r2SCAN gives LaPd<sub>10</sub>Cu<sub>2</sub> (Fmmm) a minimum Pd–Cu interatomic distance of 2.56 angstrom, a first-neighbor distance r(Pd–Pd) of 2.57 angstrom and a minimum La–Pd interatomic distance of 3.14 angstrom.
r²SCAN+rVV10 gives Ra4AsBr4 (C2/m) a minimum Ra–As interatomic distance of 3.29 angstrom and a minimum Ra–Br interatomic distance of 3.37 angstrom.
r²SCAN+rVV10 gives C8H2N10O9 (Fdd2) a minimum C–H interatomic distance of 1.08 angstrom, a minimum O–N interatomic distance of 1.19 angstrom, a minimum C–N interatomic distance of 1.30 angstrom, a first-neighbor distance r(N–N) of 1.34 angstrom and a minimum C–O interatomic distance of 1.35 angstrom.
r²SCAN+U+rVV10 gives CuMnBr<sub>6</sub> (P-1) a minimum Cu–Br interatomic distance of 2.36 angstrom and a minimum Mn–Br interatomic distance of 2.44 angstrom.
r2SCAN predicts that Na<sub>2</sub>Mg<sub>3</sub>H<sub>8</sub> (C2/m) has a minimum Mg–H interatomic distance of 1.93 angstrom and a minimum Na–H interatomic distance of 2.24 angstrom.
r²SCAN+rVV10 predicts that Fr<sub>2</sub>LiPS<sub>4</sub> (Fddd) has a minimum P–S interatomic distance of 2.05 angstrom, a minimum Li–S interatomic distance of 2.38 angstrom and a minimum Fr–S interatomic distance of 3.53 angstrom.
r2SCAN predicts that BaMnS<sub>3</sub> (C2/c) has a minimum Mn–S interatomic distance of 2.34 angstrom and a minimum Ba–S interatomic distance of 3.27 angstrom.
r²SCAN+rVV10 predicts that Rb<sub>3</sub>Ag<sub>3</sub>MgCl<sub>8</sub> (R-3m) has a minimum Mg–Cl interatomic distance of 2.54 angstrom, a minimum Ag–Cl interatomic distance of 2.74 angstrom and a minimum Rb–Cl interatomic distance of 3.19 angstrom.
r²SCAN+U+rVV10 gives RbCdNiCl<sub>6</sub> (C2) a minimum Ni–Cl interatomic distance of 2.25 angstrom, a minimum Cd–Cl interatomic distance of 2.53 angstrom and a minimum Rb–Cl interatomic distance of 3.22 angstrom.
r2SCAN gives Pr5Rh4Sn10 (P4/mbm) a minimum Rh–Sn interatomic distance of 2.61 angstrom and a minimum Pr–Sn interatomic distance of 3.17 angstrom.
r²SCAN+U predicts that Tl<sub>2</sub>NpCl<sub>6</sub> (P2<sub>1</sub>/c) has a minimum Np–Cl interatomic distance of 2.61 angstrom and a minimum Tl–Cl interatomic distance of 3.23 angstrom.
r2SCAN predicts that Ti<sub>13</sub>Co<sub>2</sub> (P-1) has a minimum Ti–Co interatomic distance of 2.30 angstrom and a first-neighbor distance r(Ti–Ti) of 2.62 angstrom.